First-principles data

With PET-OMat-S (machine-learned potential), we obtain for Pd2CuSn (Pmmm, #47) (at 4 GPa) a H − H(P4/mmm) of 21.42 meV per atom.